Computed values

* bare Co(0001) surface relative to amorphous HfO2 with 6.7 OH nm⁻², initial uptake of MoO2Cl2 after the inhibitor (dimethylamino)trimethylsilane (100 Pa; a layer with a one-molecule gap in each cell wherever it stays), precursor supplied at 10 Pa: transition-state theory on rev-vdW-DF2//r2SCAN+rVV10 (no better than guessing on published processes) (remark: this method missed its lab check on sticking probabilities; first steps on ideal surfaces, not a film's selectivity; one patch of a glass that a learned potential made; this approach missed its lab check on selectivity; uptake on Co(0001) is rough) base-10 logarithm of the uptake rate on Co(0001) relative to HfO2 at 250 °C 0.6